Simulation summary

crystal & space group & case & theory & volume per atom [A^3/atom] \\
\hline
Ga$_{3}$Al$_{3}$N$_{4}$As$_{2}$ & Pmm2, no. 25 & - & r2SCAN & 14.1 \\
Na$_{4}$H$_{3}$F & P4/mmm, no. 123 & - & SevenNet-l3i5 (machine-learned potential) & 13.9 \\
NaLiTa$_{2}$O$_{6}$ & R32, no. 155 & +4.5% uniaxial strain along [1-100] & r2SCAN & 11.6 \\
BaAl$_{2}$TiO$_{6}$ & R32, no. 155 & - & MACE-MPA-0 (machine-learned potential) & 11.2 \\
TiSi$_{2}$TaC$_{4}$ & P3m1, no. 156 & +1.6% biaxial strain in the (11-20) plane & PBE & 12.5 \\
WMoTe4 & P-6m2 & -3% biaxial strain in the (0001) plane & LDA & 23.1 \\
RbMn$_{3}$NbO$_{9}$ & Pmn2$_{1}$, no. 31 & - & PBE+U & 12.9 \\
Mo$_{2}$NbW$_{2}$C$_{5}$ & R-3m, no. 166 & at 10 GPa & PET-OMAD-S (machine-learned potential) & 10.1 \\